DFT results

Crystal & Functional & Remark & Result \\
\hline
GaP(001) contacted by NiAl & DFT-r2SCAN & - & interface energy 1.29 J/m² \\
V on ZnTe(001) & r²SCAN with HSE06 band edges & this method failed a lab check: a barrier's change between two contacts on one III–V crystal; this method failed a lab check: a barrier's change between two nitrides or other such compounds on Si or Ge & electron barrier 1.31 eV; hole barrier 0.648 eV \\
Ti2AlC(0001)/c-BN(100), lattice match 2 & r²SCAN+rVV10 & this method failed a lab check: work of separation & work of separation 5.69 J/m² \\
AlxGa1−xAs (x = 0.125)/In0.4375Al0.3125Ga0.25P heterojunction (substrate: GaAs(001)) & HSE06 with spin–orbit coupling & - & electron barrier from the first layer into the second 0.119 eV; hole barrier from the first layer into the second 0.589 eV; theoretical first layer's gap 1.44 eV; theoretical second layer's gap 2.15 eV \\
KCl(100)/MgTe(10-10) & r²SCAN+rVV10 & - & work of separation 0.337 J/m²; shortest distance across 2.44 Å; interface dipole -1.99 eV \\
Ni(111) on GeO2(110) (rutile structure) & r²SCAN+rVV10 & this method failed a lab check: a work of adhesion's change between two substrates & work of separation 1.58 J/m²; work of adhesion (at most twice the metal's surface energy) 1.58 J/m²; contact angle 111 degrees \\
Sc5Si3(10-10)/Ti2AlN(0001), lattice match 2 & r²SCAN+rVV10 & - & work of separation 3.95 J/m²; shortest distance across 2.52 Å; contact potential -0.262 eV \\
YPt2(110)/YTaO4(001) & r²SCAN+rVV10 with HSE06 band edges & this method failed a lab check: a barrier's change between two metals on one substrate & electron barrier 1.39 eV; hole barrier 4.24 eV \\